Relaxed structures from a DFT study of an O vacancy holding one H in amorphous In-Nb oxide (In:Nb = 5:1)

They can include metastable forms and reference structures, such as a clean host or a free molecule. Learned potentials proposed many of the starting structures, and made any amorphous part.

A periodic cell (HIn50Nb10O99, charge -1), relaxed in HSE06:
160
Lattice="12.9626 0 0 0 12.9626 0 0 0 12.9626" pbc="T T T"
In 11.919 5.081 0.028
O 8.225 7.94 0.074
O 2.943 2.12 0.161
O 8.571 11.021 0.185
O 10.593 3.464 0.317
In 4.333 3.733 0.349
In 5.043 11.53 0.385
O 6.368 5.782 0.809
In 2.18 5.991 0.808
O 0.727 4.289 0.926
In 8.915 4.514 1.012
O 5.285 8.329 0.955
In 1.722 11.152 1.145
Nb 9.479 12.624 1.117
In 9.509 9.37 1.189
O 0.02 9.921 1.2
O 3.449 12.47 1.496
In 12.741 7.874 1.671
O 5.218 2.401 1.813
O 3.548 4.833 1.929
In 7.045 7.436 1.9
O 10.662 0.773 1.966
O 11.866 5.858 2.235
O 5.755 10.934 2.193
O 10.188 11.096 2.206
In 3.192 1.41 2.304
O 8.014 3.082 2.341
O 1.637 7.266 2.318
O 8.706 6.08 2.394
O 10.871 8.424 2.482
O 7.875 9.289 2.539
O 7.982 12.53 2.468
O 0.284 12.123 2.797
O 1.281 2.094 2.872
In 0.091 4.271 2.919
In 12.416 1.034 3.028
In 11.935 10.42 3.005
O 2.349 10.389 3.104
Nb 6.477 2.709 3.192
Nb 7.459 10.985 3.292
O 11.652 2.87 3.48
In 10.334 6.621 3.557
In 4.252 11.073 3.611
O 6.171 7.448 3.776
In 2.207 8.373 3.991
O 0.195 8.999 4.038
O 5.851 4.258 4.08
In 3.67 4.768 4.092
O 3.675 2.535 4.189
O 3.261 12.849 4.208
O 6.378 1.197 4.286
O 1.445 4.552 4.436
O 3.546 6.815 4.53
O 6.158 11.363 4.637
In 1.378 11.904 4.564
In 10.185 3.207 4.798
O 4.039 9.306 4.786
O 8.631 10.501 4.778
O 10.954 5.099 4.899
O 9.488 0.175 5.11
O 0.256 0.802 5.098
In 1.762 2.38 5.051
O 8.164 3.096 5.099
O 11.429 10.855 5.143
Nb 5.179 7.809 5.196
O 10.613 7.796 5.394
In 4.554 0.908 5.559
O 8.521 6.274 5.64
In 7.111 4.833 5.718
In 12.332 8.848 5.891
Nb 9.861 11.532 5.935
In 7.883 1.193 6.036
In 8.589 8.366 6.098
O 6.562 8.94 6.114
O 5.549 6.203 6.167
O 1.21 7.605 6.252
O 3.238 4.577 6.41
In 1.282 5.356 6.439
O 1.289 11.104 6.401
O 10.6 2.329 6.623
O 5.941 2.04 6.681
In 10.505 5.963 6.743
O 2.915 1.294 6.842
O 0.86 3.111 6.812
In 6.301 10.942 6.774
O 4.554 12.071 6.753
In 12.434 1.481 6.963
O 7.96 12.253 7.095
O 9.358 10.031 7.182
O 12.448 5.663 7.476
O 3.982 8.406 7.461
O 10.832 12.361 7.526
In 2.714 12.182 7.746
In 4.687 5.205 7.774
O 6.784 4.486 7.889
O 9.38 7.389 7.888
O 12.116 9.321 7.904
In 1.877 8.5 7.995
O 0.751 0.28 8.14
O 8.093 1.861 8.118
In 12.752 11.298 8.145
In 2.528 2.756 8.281
O 9.785 4.742 8.402
Nb 6.145 2.314 8.521
In 9.93 2.717 8.616
O 6.542 7.396 8.6
O 5.828 10.21 8.749
O 4.534 3.323 8.796
In 8.075 5.981 8.765
O 1.744 10.391 8.772
O 1.843 4.621 8.924
In 10.157 9.051 8.9
O 12.068 2.502 8.977
Nb 5.063 8.382 8.963
In 9.218 12.505 9.017
O 5.528 0.762 9.078
In 12.706 4.508 9.129
O 4.191 6.479 9.269
O 1.323 7.313 9.627
O 3.363 12.161 9.874
In 0.133 0.939 10.116
O 9.948 10.809 10.086
In 5.448 11.812 10.117
O 12.399 12.013 10.073
O 9.794 1.32 10.236
O 2.036 1.945 10.316
O 10.961 7.496 10.286
O 3.862 9.041 10.344
O 7.556 12.237 10.318
In 2.646 5.927 10.445
O 8.505 8.622 10.373
In 2.178 10.572 10.84
O 8.158 6.004 10.861
In 12.862 7.765 11.027
O 12.899 4.683 11.137
In 7.487 1.45 11.188
O 0.33 9.706 11.295
In 8 10.407 11.293
O 5.717 7.322 11.38
In 3.116 0.591 11.623
Nb 9.497 7.508 11.647
In 11.583 10.867 11.601
O 5.517 4.304 11.661
O 5.875 10.286 11.77
O 5.114 0.063 11.921
O 12.699 1.784 11.956
Nb 6.573 5.749 11.97
In 1.269 3.178 12.115
O 2.763 4.681 12.075
In 10.666 1.652 12.249
O 1.659 12.164 12.187
O 3.078 7.302 12.326
Nb 4.464 8.562 12.35
O 10.593 9.027 12.363
H 7.883 4.224 12.537
O 10.143 6.088 12.685
O 10.875 12.451 12.667
O 0.203 6.864 12.841
O 3.353 10.14 12.812
O 8.672 1.004 12.923

A periodic cell (HIn50Nb10O99, charge +1), relaxed in r2SCAN:
160
Lattice="12.9626 0 0 0 12.9626 0 0 0 12.9626" pbc="T T T"
In 11.833 5.191 0.014
O 2.927 2.084 0.067
In 4.341 3.754 0.23
O 5.392 7.454 0.409
O 10.47 3.66 0.458
O 3.317 9.646 0.523
In 4.608 11.51 0.538
O 7.195 5.681 0.749
In 2.126 5.949 0.703
O 0.647 4.282 0.855
In 9.251 9.506 1.012
O 12.813 9.998 0.997
Nb 9.546 12.691 1.016
In 8.969 4.742 1.334
In 1.655 11.012 1.306
O 5.205 2.362 1.711
In 12.711 7.921 1.653
O 3.486 4.745 1.852
In 6.962 7.46 1.931
O 10.573 0.849 1.99
In 3.148 1.533 2.141
O 3.293 12.411 2.056
O 8.005 3.067 2.224
O 11.833 5.905 2.228
O 1.646 7.247 2.233
O 10.675 8.481 2.248
O 9.844 11.126 2.204
O 5.535 10.795 2.278
O 7.753 12.624 2.272
O 7.722 9.342 2.48
O 0.126 12.06 2.739
O 1.244 2.085 2.828
In 0.076 4.276 2.874
In 11.69 10.393 2.851
In 12.372 1.039 3.003
O 8.603 6.045 3.012
Nb 6.484 2.632 3.107
Nb 7.259 11.121 3.18
O 2.114 10.266 3.283
O 11.663 2.89 3.528
In 10.492 6.84 3.6
O 5.774 4.252 3.798
O 6.22 7.204 3.848
O 12.851 8.754 3.788
In 4.033 11.027 3.768
In 3.646 4.694 4.023
In 2.051 8.219 4.039
O 3.693 2.231 4.146
O 6.44 1.268 4.404
O 1.481 4.494 4.358
O 3.565 6.737 4.484
O 5.91 11.606 4.63
In 1.082 11.75 4.617
In 10.163 3.301 4.796
In 7.306 5.359 4.754
O 3.989 9.193 4.833
O 8.298 10.808 4.826
O 10.949 5.202 4.885
O 11.2 10.841 4.894
O 0.192 0.721 5.048
In 1.765 2.272 5.024
O 8.108 3.295 4.967
O 9.483 0.339 5.073
O 3.06 12.292 5.199
Nb 5.087 7.712 5.29
O 10.497 7.897 5.455
In 4.665 0.828 5.607
In 12.32 8.973 5.824
Nb 9.796 11.651 5.838
O 1.238 7.602 6.019
O 6.578 8.916 6.001
In 7.99 1.449 6.147
O 5.648 6.051 6.133
O 0.685 10.617 6.237
O 3.277 4.483 6.27
O 8.416 6.136 6.263
In 1.316 5.264 6.394
In 8.541 8.3 6.372
O 10.452 2.359 6.636
In 6.557 10.936 6.558
O 0.803 3.03 6.701
In 10.589 5.997 6.769
O 2.975 1.314 6.869
In 12.294 1.408 6.891
O 5.949 1.95 6.908
O 9.316 10.116 7.202
O 4.952 12.225 7.241
O 8.022 12.412 7.18
O 10.94 12.364 7.346
O 12.545 5.775 7.398
O 4.053 8.19 7.391
In 2.713 12.265 7.522
In 4.712 5.055 7.678
In 1.903 8.534 7.781
O 0.653 0.185 8.038
O 9.565 7.409 8.047
O 12.274 9.144 7.961
O 8.12 2.056 8.244
In 2.352 2.659 8.321
In 12.688 11.215 8.274
O 6.704 7.425 8.423
O 10.05 4.791 8.511
O 1.954 10.511 8.485
O 6.711 4.409 8.603
Nb 6.235 2.543 8.659
In 8.186 5.902 8.678
O 5.886 10.058 8.708
In 10.005 2.713 8.759
O 4.396 3.183 8.779
O 1.764 4.587 8.804
O 12.167 2.583 8.87
In 10.349 9.079 8.881
Nb 5.194 8.26 8.96
In 9.345 12.284 8.983
In 12.566 4.642 9.09
O 4.377 6.331 9.246
In 5.559 12.092 9.272
O 1.458 7.239 9.369
O 3.54 12.391 9.746
O 10.776 10.889 9.771
O 10.347 0.893 9.962
O 6.113 1.194 10.006
In 12.787 0.944 10.085
O 7.52 11.815 10.166
O 1.874 1.884 10.336
In 2.726 5.79 10.285
O 8.713 8.785 10.32
O 11.129 7.357 10.392
O 3.688 9.112 10.383
O 0.226 11.924 10.402
In 2.166 10.757 10.592
H 9.609 3.345 10.698
O 8.119 6.168 10.9
In 0.208 7.601 10.927
O 5.789 7.819 10.957
O 12.844 4.819 11.102
O 0.568 9.549 11.252
In 7.395 9.924 11.405
In 3.298 0.688 11.452
Nb 9.664 7.553 11.56
In 11.875 10.74 11.706
In 7.161 0.15 11.808
O 5.553 4.779 11.8
O 12.424 1.875 11.935
In 10.35 2.172 11.909
In 1.139 3.145 12.047
O 2.728 4.557 11.969
Nb 6.55 6.307 12.001
O 2.893 7.179 12.051
O 5.477 10.231 12.071
Nb 4.202 8.578 12.223
O 5.192 0.207 12.391
O 10.552 9.096 12.354
O 2.502 11.893 12.397
O 8.697 1.11 12.742
O 0.157 6.889 12.845
O 7.984 8.173 12.819
O 10.862 12.175 12.785
O 9.979 6.298 12.946
O 8.177 11.269 12.865

A periodic cell (HIn50Nb10O99, charge +1), relaxed in HSE06:
160
Lattice="12.9626 0 0 0 12.9626 0 0 0 12.9626" pbc="T T T"
In 11.826 5.206 0.019
O 2.92 2.074 0.06
In 4.305 3.753 0.236
O 10.445 3.697 0.441
O 5.403 7.473 0.408
O 3.322 9.653 0.516
In 4.608 11.495 0.527
In 2.115 5.953 0.711
O 0.639 4.284 0.843
O 7.215 5.743 0.767
Nb 9.599 12.665 0.965
In 9.299 9.467 1.064
O 12.861 9.943 1.084
In 8.954 4.755 1.337
In 1.665 10.984 1.318
O 5.166 2.366 1.71
In 12.725 7.892 1.689
O 10.603 0.825 1.945
O 3.476 4.758 1.852
In 6.935 7.52 1.919
O 3.275 12.394 2.025
In 3.127 1.506 2.13
O 9.972 11.117 2.104
O 7.921 3.102 2.19
O 11.851 5.887 2.249
O 1.651 7.228 2.259
O 10.697 8.449 2.299
O 5.516 10.829 2.289
O 7.816 12.566 2.292
O 7.721 9.386 2.476
O 1.237 2.084 2.809
O 0.138 12.059 2.776
In 0.084 4.243 2.856
In 11.739 10.367 2.888
In 12.371 1.031 3.002
O 8.633 6.013 3.035
Nb 6.435 2.656 3.093
Nb 7.225 11.138 3.195
O 2.124 10.262 3.31
O 11.656 2.881 3.512
In 10.51 6.802 3.632
O 5.752 4.26 3.822
O 6.238 7.23 3.84
O 12.872 8.731 3.84
In 4.025 11.016 3.781
In 3.634 4.748 4.011
O 3.687 2.158 4.138
In 2.056 8.222 4.057
O 1.483 4.484 4.343
O 6.432 1.291 4.363
O 3.585 6.771 4.472
O 5.874 11.648 4.646
In 1.096 11.765 4.634
In 7.325 5.345 4.737
In 10.188 3.3 4.812
O 4.023 9.19 4.84
O 8.26 10.845 4.813
O 10.965 5.188 4.927
O 11.137 10.819 4.889
O 0.225 0.749 5.041
In 1.79 2.279 5.005
O 8.138 3.292 4.954
O 9.473 0.326 5.104
O 3.061 12.261 5.228
Nb 5.119 7.72 5.278
O 10.518 7.864 5.479
In 4.666 0.788 5.599
In 12.324 8.953 5.855
Nb 9.78 11.639 5.851
O 6.584 8.919 6.011
In 7.964 1.436 6.097
O 5.649 6.074 6.122
O 1.264 7.607 6.067
O 3.281 4.536 6.246
O 8.418 6.135 6.237
O 0.621 10.639 6.222
In 1.315 5.256 6.378
In 8.54 8.261 6.36
In 6.568 10.935 6.543
O 10.534 2.363 6.625
O 0.875 3.035 6.7
In 10.59 5.988 6.799
O 3.005 1.289 6.895
In 12.36 1.448 6.881
O 5.957 1.893 6.888
O 9.259 10.084 7.157
O 8.014 12.4 7.187
O 4.966 12.179 7.267
O 10.909 12.308 7.344
O 12.553 5.725 7.408
O 4.083 8.21 7.423
In 2.737 12.261 7.551
In 4.716 5.071 7.665
In 1.977 8.498 7.821
O 0.652 0.186 8.011
O 12.196 9.179 7.967
O 9.541 7.394 8.059
O 8.132 2.088 8.168
In 12.684 11.222 8.203
In 2.396 2.654 8.328
O 6.7 7.399 8.437
O 10.008 4.779 8.496
O 1.95 10.494 8.466
Nb 6.258 2.535 8.615
O 6.712 4.398 8.581
In 10.022 2.713 8.713
O 4.431 3.184 8.717
In 8.182 5.884 8.708
O 1.803 4.569 8.84
O 5.883 10.028 8.79
O 12.189 2.59 8.86
In 10.276 9.101 8.857
Nb 5.226 8.246 8.981
In 9.316 12.322 8.976
In 12.634 4.621 9.104
O 4.344 6.333 9.224
In 5.556 12.078 9.288
O 1.442 7.249 9.419
O 3.539 12.383 9.747
O 10.652 10.891 9.778
O 10.332 0.922 9.914
O 6.145 1.229 9.973
In 12.782 0.946 10.064
O 7.497 11.847 10.179
O 1.876 1.869 10.332
In 2.731 5.808 10.31
O 8.683 8.786 10.339
O 0.169 11.912 10.314
O 11.102 7.385 10.417
O 3.654 9.133 10.43
In 2.117 10.756 10.579
H 9.615 3.36 10.68
O 8.095 6.188 10.929
In 0.168 7.637 10.947
O 5.731 7.77 10.958
O 12.823 4.804 11.112
O 0.513 9.581 11.269
In 7.437 9.976 11.443
In 3.271 0.664 11.46
Nb 9.647 7.577 11.573
In 11.796 10.758 11.607
In 7.169 0.189 11.811
O 12.412 1.89 11.894
In 10.345 2.208 11.891
O 5.561 4.786 11.861
In 1.127 3.149 12.036
O 2.714 4.553 11.969
Nb 6.534 6.315 12.03
O 2.923 7.166 12.091
O 5.516 10.188 12.113
Nb 4.195 8.59 12.216
O 5.188 0.166 12.346
O 10.535 9.118 12.355
O 2.464 11.88 12.373
O 8.725 1.116 12.727
O 10.896 12.221 12.713
O 8 8.217 12.843
O 9.986 6.329 12.941
O 0.157 6.892 12.851
O 8.204 11.334 12.855

A periodic cell (HIn50Nb10O99, charge +1), relaxed in r2SCAN:
160
Lattice="12.9626 0 0 0 12.9626 0 0 0 12.9626" pbc="T T T"
In 4.589 3.651 0.027
O 2.947 2.014 0.089
O 10.39 3.549 0.056
O 8.44 10.984 0.099
O 5.475 7.439 0.457
O 3.392 9.638 0.577
In 4.713 11.508 0.571
O 7.17 5.491 0.678
In 2.268 5.834 0.724
O 0.697 4.228 0.826
Nb 9.337 12.559 0.984
In 9.382 9.382 1.125
O 12.919 9.883 1.098
In 8.979 4.572 1.196
In 1.725 10.957 1.341
O 10.609 0.802 1.682
In 12.79 7.804 1.663
O 3.646 4.538 1.751
O 5.317 1.942 1.913
In 7.102 7.337 1.907
In 3.173 1.506 2.147
O 10.097 11.126 2.125
O 3.348 12.36 2.066
O 8.041 2.935 2.181
O 11.859 5.771 2.186
O 1.712 7.101 2.261
O 10.769 8.373 2.315
O 5.562 10.722 2.339
O 7.801 12.495 2.368
O 7.807 9.254 2.582
O 1.226 2.032 2.803
In 0.12 4.166 2.835
O 0.207 12.013 2.771
In 12.334 0.944 2.893
O 8.647 5.91 2.923
In 11.817 10.307 2.912
Nb 6.565 2.49 3.173
O 11.594 2.811 3.341
O 2.16 10.21 3.347
Nb 7.265 10.984 3.282
In 10.531 6.693 3.574
O 5.824 4.14 3.8
O 6.327 7.148 3.821
O 12.924 8.64 3.83
In 4.062 10.968 3.826
In 3.693 4.612 3.961
In 2.104 8.143 4.058
O 3.68 2.216 4.167
O 1.512 4.452 4.316
O 3.668 6.673 4.406
O 6.502 1.129 4.505
In 10.197 3.194 4.729
In 7.363 5.265 4.72
O 5.944 11.443 4.728
In 1.134 11.734 4.675
O 8.151 3.216 4.932
O 10.968 5.097 4.892
O 4.012 9.117 4.926
O 8.388 10.75 4.854
O 11.246 10.789 4.95
O 0.181 0.695 5.013
In 1.752 2.235 4.996
O 9.549 0.313 5.07
Nb 5.189 7.662 5.224
O 3.123 12.245 5.269
O 10.53 7.812 5.421
In 4.678 0.843 5.663
In 12.331 8.907 5.842
Nb 9.847 11.638 5.883
O 1.284 7.528 6.045
O 6.601 8.895 6.029
In 7.992 1.386 6.142
O 5.705 6.042 6.126
O 3.273 4.494 6.242
O 8.438 6.111 6.222
In 8.595 8.305 6.286
O 0.707 10.538 6.251
In 1.3 5.253 6.353
O 10.523 2.356 6.598
O 0.81 3.025 6.67
In 6.561 10.936 6.708
In 10.568 5.943 6.758
O 2.986 1.315 6.878
In 12.336 1.366 6.87
O 5.945 2.086 6.856
O 9.349 10.082 7.193
O 8.091 12.404 7.182
O 12.519 5.758 7.376
O 5.051 12.342 7.375
O 10.961 12.409 7.404
In 4.676 5.12 7.618
O 3.989 8.056 7.588
In 2.823 12.277 7.628
In 1.87 8.532 7.797
O 0.717 0.166 8.003
O 9.557 7.413 8.019
O 12.26 9.133 7.987
O 8.133 2.104 8.182
In 2.408 2.73 8.261
In 12.712 11.208 8.257
O 6.636 7.42 8.488
O 1.972 10.498 8.51
Nb 6.252 2.65 8.602
O 6.728 4.498 8.592
O 10.074 4.767 8.607
In 10.043 2.698 8.658
O 4.41 3.295 8.739
O 1.762 4.65 8.724
In 8.195 5.968 8.705
O 5.849 10.121 8.707
O 12.192 2.556 8.853
In 10.309 9.096 8.895
Nb 5.2 8.381 9.041
In 12.554 4.64 9.075
In 9.315 12.395 9.108
O 4.382 6.18 9.419
O 1.422 7.305 9.45
In 5.644 12.245 9.517
O 10.74 10.929 9.757
O 3.555 12.365 9.767
In 0.019 0.985 10.027
O 6.119 1.398 10.012
O 10.183 1.133 10.092
H 4.968 5.706 10.076
O 7.577 11.806 10.129
O 1.979 1.917 10.278
O 0.22 11.943 10.345
In 2.527 5.781 10.354
O 11.131 7.307 10.362
O 8.757 8.82 10.432
O 3.724 9.135 10.461
In 2.166 10.72 10.617
O 8.235 6.198 10.874
In 0.139 7.693 10.989
O 5.835 7.878 10.968
O 0.029 4.757 11.064
O 0.51 9.625 11.307
O 5.57 5.087 11.443
In 7.508 10.146 11.422
In 3.244 0.621 11.49
Nb 9.735 7.55 11.618
In 11.806 10.841 11.661
O 12.617 1.762 11.939
O 2.841 4.498 11.953
Nb 6.678 6.401 11.995
In 1.263 3.086 12.081
O 2.975 7.145 12.106
O 5.182 0.051 12.177
In 10.555 1.6 12.217
O 5.604 10.158 12.2
In 6.529 1.673 12.286
Nb 4.279 8.556 12.301
O 10.684 9.046 12.393
O 2.458 11.838 12.411
O 10.711 12.367 12.489
O 8.452 0.969 12.801
O 0.207 6.808 12.828
In 11.885 5.082 12.901
O 10.065 6.209 12.942
O 8.097 8.024 12.941

A periodic cell (HIn50Nb10O99, charge +1), relaxed in HSE06:
160
Lattice="12.9626 0 0 0 12.9626 0 0 0 12.9626" pbc="T T T"
In 4.569 3.638 0.023
O 8.135 8.013 0.007
O 2.932 2.015 0.092
O 10.392 3.537 0.067
O 8.512 10.996 0.088
O 5.505 7.458 0.444
O 3.426 9.687 0.55
In 4.783 11.487 0.605
O 7.185 5.503 0.661
In 2.276 5.838 0.734
O 0.693 4.23 0.821
Nb 9.388 12.574 1.004
In 9.418 9.39 1.133
In 8.97 4.566 1.169
O 0.025 9.834 1.17
In 1.752 10.951 1.344
O 3.654 4.551 1.744
In 12.805 7.782 1.682
O 10.603 0.767 1.786
O 5.291 1.968 1.936
In 7.133 7.351 1.877
O 3.363 12.351 2.029
In 3.168 1.482 2.145
O 10.177 11.115 2.073
O 7.981 2.963 2.161
O 11.871 5.764 2.202
O 1.712 7.079 2.284
O 10.791 8.36 2.33
O 5.575 10.716 2.373
O 7.847 12.437 2.371
O 7.824 9.267 2.57
O 1.236 2.022 2.796
In 0.127 4.157 2.824
O 0.229 12.009 2.8
In 12.358 0.935 2.924
O 8.671 5.897 2.898
In 11.854 10.295 2.927
Nb 6.54 2.511 3.172
Nb 7.287 10.967 3.3
O 11.636 2.802 3.388
O 2.198 10.207 3.364
In 10.539 6.681 3.58
O 5.82 4.145 3.83
O 6.35 7.133 3.772
In 3.688 4.629 3.949
O 12.949 8.642 3.869
In 4.091 10.941 3.854
In 2.114 8.143 4.071
O 3.665 2.213 4.172
O 1.511 4.446 4.313
O 3.691 6.682 4.365
O 6.471 1.135 4.478
In 10.211 3.187 4.738
In 7.405 5.25 4.677
O 5.971 11.425 4.743
In 1.172 11.736 4.677
O 8.413 10.742 4.832
O 8.166 3.193 4.901
O 10.928 5.097 4.907
O 4.043 9.09 4.937
O 0.224 0.703 5.024
In 1.752 2.255 4.984
O 11.224 10.787 4.952
O 9.529 0.29 5.109
Nb 5.23 7.642 5.163
O 3.148 12.242 5.258
O 10.552 7.797 5.431
In 4.656 0.839 5.658
In 12.331 8.915 5.853
Nb 9.846 11.621 5.9
O 6.615 8.875 5.997
In 7.951 1.347 6.098
O 5.692 6.08 6.117
O 1.296 7.534 6.085
O 3.277 4.553 6.247
O 8.437 6.127 6.169
O 0.687 10.563 6.242
In 8.605 8.287 6.259
In 1.305 5.258 6.352
O 10.591 2.359 6.583
O 0.862 3.029 6.686
In 6.549 10.902 6.714
In 10.56 5.941 6.772
O 3.003 1.3 6.904
In 12.384 1.388 6.87
O 5.939 2.03 6.855
O 9.321 10.063 7.165
O 8.069 12.376 7.181
O 12.515 5.695 7.378
O 5.034 12.304 7.379
O 10.954 12.377 7.406
In 4.691 5.148 7.619
O 3.949 8.082 7.69
In 2.831 12.281 7.657
In 1.869 8.517 7.845
O 0.736 0.174 7.986
O 9.526 7.411 8.013
O 12.203 9.176 7.982
O 8.132 2.111 8.099
In 12.715 11.225 8.191
In 2.456 2.741 8.264
O 6.598 7.394 8.494
O 1.957 10.498 8.514
Nb 6.27 2.642 8.571
In 10.031 2.71 8.602
O 6.743 4.481 8.56
O 10.021 4.765 8.571
O 4.445 3.304 8.689
In 8.182 5.972 8.726
O 5.86 10.097 8.707
O 1.785 4.64 8.765
O 12.178 2.531 8.856
In 10.254 9.111 8.886
In 12.605 4.592 9.075
Nb 5.205 8.38 9.066
In 9.257 12.432 9.093
O 4.369 6.158 9.434
O 1.391 7.321 9.51
In 5.62 12.25 9.485
O 10.571 10.935 9.791
O 3.551 12.363 9.787
In 0.079 0.986 10.007
O 6.13 1.416 9.983
O 10.053 1.191 10.065
H 4.954 5.693 10.088
O 7.528 11.842 10.125
O 2.006 1.909 10.282
O 0.121 11.937 10.255
In 2.52 5.81 10.382
O 11.093 7.343 10.363
O 8.721 8.816 10.451
O 3.716 9.172 10.506
In 2.108 10.714 10.621
O 8.21 6.218 10.883
In 0.078 7.729 11.017
O 5.799 7.862 10.968
O 0.003 4.734 11.066
O 0.429 9.664 11.3
In 7.548 10.211 11.426
In 3.231 0.591 11.529
O 5.575 5.091 11.462
Nb 9.712 7.566 11.627
In 11.717 10.881 11.587
O 12.596 1.786 11.879
O 2.824 4.508 11.959
Nb 6.66 6.404 12.002
In 10.524 1.627 12.133
In 1.254 3.089 12.078
O 5.164 0.05 12.223
O 3.014 7.156 12.151
O 5.662 10.144 12.226
In 6.534 1.656 12.288
Nb 4.295 8.578 12.294
O 10.677 9.051 12.381
O 2.326 11.857 12.378
O 10.749 12.44 12.506
O 8.466 0.97 12.828
O 0.208 6.808 12.827
In 11.885 5.081 12.896
O 10.08 6.196 12.899

A periodic cell (HIn50Nb10O99, charge +1), relaxed in r2SCAN:
160
Lattice="12.9626 0 0 0 12.9626 0 0 0 12.9626" pbc="T T T"
O 2.832 2 0.138
O 10.356 3.565 0.082
O 8.427 11.048 0.075
In 4.573 3.49 0.268
O 5.476 7.506 0.393
O 3.356 9.681 0.544
In 4.63 11.586 0.548
O 7.134 5.544 0.556
In 2.259 5.82 0.716
O 0.649 4.231 0.853
In 9.341 9.396 1.114
O 12.889 9.903 1.1
Nb 9.424 12.56 1.079
In 8.906 4.583 1.163
In 1.68 10.997 1.317
In 12.775 7.809 1.636
O 10.586 0.814 1.829
O 3.47 4.473 1.902
In 7.033 7.342 1.904
O 5.219 1.982 1.98
O 3.275 12.391 2.082
In 3.072 1.539 2.202
O 7.987 2.988 2.194
O 11.855 5.815 2.201
O 1.713 7.137 2.224
O 10.088 11.1 2.161
O 10.745 8.395 2.299
O 5.526 10.793 2.284
O 7.806 12.507 2.376
O 7.759 9.264 2.556
O 0.14 12.048 2.78
O 1.168 2.08 2.895
In 0.123 4.207 2.872
O 8.596 5.947 2.878
In 11.822 10.286 2.935
In 12.304 0.991 3.002
Nb 6.527 2.51 3.184
Nb 7.204 11.006 3.247
O 2.076 10.243 3.325
O 11.565 2.875 3.376
In 10.495 6.722 3.564
O 5.776 4.142 3.823
O 6.24 7.114 3.799
O 12.897 8.614 3.848
In 3.994 11.02 3.763
In 3.637 4.609 4.047
In 2.079 8.153 4.029
O 3.614 2.221 4.226
O 1.453 4.473 4.424
O 6.488 1.142 4.526
O 3.573 6.659 4.533
In 10.161 3.258 4.748
In 7.303 5.295 4.729
O 4.017 9.117 4.693
O 5.877 11.47 4.678
In 1.079 11.752 4.664
O 8.113 3.245 4.934
O 10.949 5.149 4.896
O 8.317 10.825 4.856
O 11.21 10.799 4.958
O 9.539 0.324 5.075
O 0.127 0.712 5.073
In 1.695 2.265 5.081
Nb 5.134 7.698 5.232
O 3.055 12.267 5.249
O 10.518 7.843 5.422
In 4.627 0.837 5.623
O 6.616 8.898 5.932
In 12.348 8.892 5.877
Nb 9.817 11.643 5.875
In 7.985 1.406 6.115
O 5.677 6.054 6.11
O 1.278 7.576 6.093
O 8.436 6.117 6.212
In 8.581 8.292 6.29
O 0.672 10.572 6.252
O 3.245 4.459 6.389
In 1.298 5.303 6.431
O 10.455 2.385 6.615
In 6.575 10.92 6.617
O 5.819 2.145 6.836
O 0.754 3.034 6.771
In 10.575 5.971 6.771
O 2.971 1.335 6.9
In 12.265 1.389 6.92
O 9.262 10.114 7.191
O 8.03 12.441 7.222
O 4.133 8.357 7.322
O 4.992 12.297 7.263
O 12.501 5.75 7.435
O 10.906 12.432 7.424
In 2.752 12.292 7.577
In 4.713 5.205 7.691
In 2.018 8.54 7.805
O 0.691 0.165 7.994
O 9.564 7.434 8.022
O 12.172 9.192 7.991
O 8.063 2.132 8.126
In 2.473 2.827 8.236
In 12.7 11.216 8.239
O 6.695 7.48 8.422
Nb 6.2 2.676 8.536
O 6.745 4.508 8.484
O 1.961 10.515 8.499
O 10.04 4.779 8.606
In 9.949 2.724 8.684
In 8.198 5.974 8.676
O 5.971 10.15 8.673
O 1.729 4.669 8.823
O 12.065 2.464 8.927
O 4.421 3.402 8.864
In 10.261 9.157 8.885
Nb 5.211 8.36 8.95
In 12.546 4.574 9.104
In 9.273 12.415 9.072
O 4.251 6.552 9.164
In 5.553 12.135 9.315
O 1.485 7.332 9.429
O 10.656 10.993 9.8
O 3.528 12.408 9.751
O 6.043 1.301 9.883
In 0.165 0.981 10.017
O 9.749 1.227 10.192
O 2.032 1.972 10.265
In 2.736 5.835 10.329
O 0.197 11.931 10.325
O 7.481 11.964 10.309
O 11.185 7.367 10.363
O 8.773 8.869 10.425
O 3.741 9.205 10.405
In 2.161 10.775 10.611
O 8.289 6.272 10.838
O 5.885 8.009 10.933
In 0.229 7.707 10.97
O 12.821 4.643 11.105
O 5.667 5.234 11.107
O 0.529 9.653 11.344
H 5.558 4.298 11.427
In 3.328 0.732 11.475
In 7.466 10.071 11.47
In 7.086 0.683 11.621
Nb 9.794 7.579 11.59
In 11.796 10.856 11.67
O 12.631 1.722 11.91
Nb 6.727 6.545 11.921
O 2.786 4.571 11.967
In 1.23 3.14 12.072
O 2.971 7.218 12.096
In 10.582 1.641 12.184
O 5.556 10.274 12.169
O 5.207 0.225 12.313
Nb 4.252 8.627 12.254
O 10.666 9.091 12.408
O 2.513 11.911 12.395
O 10.78 12.405 12.576
O 0.19 6.81 12.802
O 8.578 1.049 12.898
In 11.847 5.096 12.937
O 10.039 6.262 12.94
O 8.054 8.083 12.874
